First-principles data

Ti4Al3 (space group P63/m), (0001) surface, 11.2 Å film by HSE -> DOS near EF (about ±0.2 eV) 0.553 states/eV per atom
Zr6CuTe2 (zirconium copper telluride) (space group No. 189) by r²SCAN -> atomic volume 21.5 Å3/atom
Ag2In2SeTe3 (space group No. 5) by GGA-PBEsol -> atomic volume 31.5 Å3/atom
Mn-Co-Al compound MnCo2Al3 (space group No. 123) by PET-OMat-S (machine-learned potential) -> Hill shear modulus 89.23 GPa, E_Hill 225.2 GPa, elastic tensor component C11 279.2 GPa, elastic tensor component C12 101.5 GPa, elastic tensor component C13 130.3 GPa, elastic tensor component C33 170.1 GPa
cerium gallate (CeGaO3) (space group No. 62), (100) surface, slab thickness = 5.5 Å by GGA-PBEsol -> net spin moment 0.18 Bohr magnetons per atom
Sc-Co-Zn compound Sc3Co2Zn3 (space group No. 189), neutral V_Zn, simulation box of 24 atoms by DFT-LDA -> DOS near EF (about ±0.4 eV) 0.764 states/eV per atom
Sc-Pd-Ni-Cu compound Sc4PdNi2Cu (space group No. 166), neutral V_Pd, 32-atom cell, μi = μi(pure element) by HSE (remark: doubtful: it includes the strain energy of another functional's geometry) -> E_form 2.48 eV
Mn2Co4AlGe (manganese cobalt aluminum germanide) (space group No. 166), Cd_Mn, sublattice concentration 1/8 by GGA-PBEsol -> substitutional energy 1.81 eV
Mg-Pd-Au compound MgPdAu6 (space group No. 69), (110) surface, slab thickness = 9.3 Å by GGA-PBEsol -> surface energy per unit area 1.08 J m-2
Au-Cd compound Au3Cd5 (space group No. 15) by DFT-LDA -> DOS near EF (about ±0.4 eV) 0.226 states/eV per atom
BaGaSnSb3 (barium gallium tin antimonide) (space group No. 11), (010) surface, slab thickness = 4.5 Å by r²SCAN -> calculated E_gap 0.60 eV
Lu5Si3 (lutetium silicide) (space group No. 193), neutral V_Si, simulation box of 32 atoms by r²SCAN -> DOS near EF (about ±0.4 eV) 0.544 states/eV per atom
Cu2CrSiSe4 (space group No. 42) by HSE -> net spin moment 0.50 Bohr magnetons per atom
Ti-Nb-Ru-Al compound TiNb2Ru4Al (space group No. 166), neutral Ru_Al, 32-atom cell, μi = μi(pure element) by PET-MAD-S 1.6 (machine-learned potential) -> E_form 2.63 eV
CsNaHgTe2 (cesium sodium mercury telluride) (space group No. 12), neutral V_Cs, 30-atom cell, μi = μi(pure element) by SevenNet-0 (machine-learned potential) -> E_form 2.26 eV
Ni4Cu3Zn (space group I4/mmm), (100) surface, 7.9 Å film by r²SCAN (remark: doubtful: the cells may be in different spin or electronic states, so their differences needn't come from the stated change) -> WF 4.93 eV